Relaxed structures from a DFT study of an adatom of As on free-standing monolayer 2H-WS2

They can include metastable forms and reference structures, such as a clean host or a free molecule. Learned potentials proposed many of the starting structures, and made any amorphous part.

A slab (AsS72W36, net moment 1 μB), relaxed in rev-vdW-DF2:
109
Lattice="19.0394 0 0 -9.5197 16.4886 0 0 0 19" pbc="T T F"
S 3.18 1.831 6.848
S 15.853 1.828 6.838
S -1.588 4.596 6.833
S 1.59 4.585 6.848
S -7.922 15.564 6.836
S 7.925 15.564 6.841
S 0.005 1.834 6.866
S 6.35 1.831 6.857
S 9.519 1.831 6.858
S 12.689 1.831 6.854
S 4.759 4.58 6.858
S 7.933 4.58 6.857
S 11.105 4.58 6.855
S 14.279 4.581 6.851
S -3.174 7.333 6.854
S 0.002 7.329 6.858
S 3.174 7.331 6.857
S 6.346 7.329 6.857
S 9.519 7.329 6.856
S 12.693 7.33 6.854
S -4.759 10.078 6.857
S -1.585 10.078 6.858
S 1.587 10.077 6.86
S 4.759 10.077 6.859
S 7.932 10.076 6.856
S 11.107 10.076 6.855
S -6.343 12.822 6.855
S -3.172 12.825 6.859
S 0.001 12.824 6.861
S 3.172 12.824 6.86
S 6.344 12.822 6.856
S 9.52 12.824 6.854
S -4.758 15.574 6.858
S -1.586 15.572 6.86
S 1.586 15.571 6.859
S 4.759 15.572 6.857
W 3.166 0.001 8.429
W 6.348 0.001 8.434
W 9.52 0 8.435
W 12.693 0.001 8.432
W 15.872 0.004 8.424
W 4.762 2.744 8.43
W 7.934 2.749 8.433
W 11.106 2.749 8.431
W 14.278 2.747 8.425
W 1.609 2.759 8.428
W 17.429 2.772 8.402
W -3.17 5.497 8.424
W -0.003 5.489 8.427
W 3.171 5.5 8.43
W 6.347 5.496 8.432
W 9.52 5.497 8.431
W 12.693 5.497 8.429
W -4.76 8.244 8.431
W -1.587 8.245 8.432
W 1.588 8.244 8.434
W 4.76 8.244 8.434
W 7.933 8.245 8.432
W 11.107 8.245 8.431
W -6.347 10.992 8.431
W -3.173 10.993 8.434
W 0 10.992 8.436
W 3.173 10.993 8.436
W 6.347 10.992 8.433
W 9.52 10.992 8.43
W -7.93 13.743 8.427
W -4.76 13.74 8.432
W -1.587 13.741 8.435
W 1.587 13.741 8.436
W 4.76 13.74 8.433
W 7.931 13.74 8.428
W 9.529 16.457 8.407
S -0.011 1.829 9.975
S 3.177 1.831 10.009
S 6.348 1.832 10.009
S 9.521 1.834 10.008
S 12.695 1.834 10.005
S 15.871 1.84 9.998
S -1.588 4.572 10.002
S 1.588 4.582 10.009
S 4.759 4.579 10.005
S 7.934 4.581 10.008
S 11.108 4.582 10.006
S 14.281 4.58 10.001
S -3.173 7.326 10.004
S -0.002 7.322 10.005
S 3.174 7.329 10.009
S 6.347 7.328 10.008
S 9.521 7.329 10.007
S 12.693 7.328 10.006
S -4.761 10.076 10.007
S -1.587 10.075 10.009
S 1.586 10.075 10.011
S 4.761 10.076 10.01
S 7.935 10.077 10.008
S 11.106 10.077 10.007
S -6.348 12.825 10.006
S -3.175 12.825 10.009
S 0 12.824 10.011
S 3.175 12.825 10.011
S 6.348 12.825 10.007
S 9.521 12.826 10.003
S -7.939 15.575 10.005
S -4.765 15.574 10.006
S -1.587 15.573 10.011
S 1.589 15.574 10.01
S 4.767 15.577 10.003
S 7.94 15.573 10.001
As 0.056 1.866 12.167

A slab (AsS72W36, charge -1), relaxed in rev-vdW-DF2:
109
Lattice="19.0394 0 0 -9.5197 16.4886 0 0 0 19" pbc="T T F"
S 0.002 1.849 6.846
S 15.865 1.849 6.846
S 6.333 12.815 6.845
S 9.533 12.815 6.846
S -7.917 15.566 6.846
S 4.746 15.566 6.846
S 3.171 1.831 6.875
S 6.346 1.831 6.879
S 9.52 1.831 6.879
S 12.697 1.83 6.875
S -1.587 4.581 6.88
S 1.585 4.585 6.877
S 4.759 4.581 6.879
S 7.933 4.58 6.88
S 11.108 4.581 6.879
S 14.28 4.585 6.876
S -3.172 7.33 6.884
S -0.002 7.331 6.884
S 3.171 7.33 6.884
S 6.345 7.329 6.879
S 9.521 7.329 6.879
S 12.695 7.33 6.883
S -4.757 10.076 6.884
S -1.586 10.077 6.888
S 1.584 10.077 6.884
S 4.755 10.075 6.877
S 7.933 10.08 6.875
S 11.111 10.075 6.876
S -6.346 12.824 6.88
S -3.171 12.822 6.884
S 0 12.823 6.884
S 3.174 12.825 6.88
S -4.756 15.569 6.877
S -1.586 15.57 6.883
S 1.583 15.57 6.876
S 7.934 15.573 6.868
W 0.026 0.015 8.412
W 15.842 0.015 8.411
W 1.577 2.748 8.444
W 14.291 2.748 8.444
W 17.453 2.73 8.439
W 6.341 11.002 8.444
W 9.525 11.002 8.444
W 4.776 13.75 8.44
W 7.933 13.712 8.412
W 11.091 13.75 8.439
W -6.351 16.48 8.444
W 3.18 16.479 8.443
W 6.345 0 8.455
W 9.522 0 8.455
W 4.758 2.747 8.451
W 7.933 2.747 8.454
W 11.108 2.747 8.451
W -3.175 5.496 8.455
W 0.001 5.496 8.455
W 3.172 5.495 8.455
W 6.346 5.497 8.454
W 9.521 5.497 8.454
W 12.694 5.495 8.455
W -4.759 8.245 8.46
W -1.587 8.244 8.462
W 1.585 8.246 8.46
W 4.76 8.247 8.455
W 7.933 8.247 8.451
W 11.106 8.246 8.455
W -6.347 10.991 8.455
W -3.174 10.993 8.462
W 0.001 10.993 8.462
W 3.174 10.992 8.455
W -4.759 13.741 8.455
W -1.586 13.739 8.46
W 1.587 13.742 8.455
S -0.004 1.809 10.021
S 3.165 1.827 10.02
S 6.344 1.833 10.028
S 9.523 1.832 10.028
S 12.703 1.827 10.019
S 15.871 1.808 10.021
S -1.587 4.562 10.022
S 1.584 4.573 10.028
S 4.759 4.578 10.029
S 7.933 4.58 10.029
S 11.108 4.577 10.028
S 14.282 4.572 10.028
S -3.174 7.325 10.035
S -0.001 7.325 10.035
S 3.175 7.328 10.031
S 6.348 7.331 10.028
S 9.518 7.331 10.028
S 12.691 7.327 10.031
S -4.763 10.078 10.035
S -1.586 10.077 10.037
S 1.59 10.079 10.035
S 4.765 10.083 10.028
S 7.933 10.087 10.019
S 11.101 10.082 10.028
S -6.362 12.833 10.022
S -3.176 12.826 10.035
S 0.004 12.827 10.035
S 3.189 12.834 10.022
S 6.365 12.841 10.022
S 9.502 12.84 10.021
S -7.955 15.581 10.021
S -4.767 15.573 10.028
S -1.586 15.575 10.031
S 1.595 15.574 10.028
S 4.784 15.581 10.021
S 7.934 15.573 10.03
As 7.936 15.573 12.155
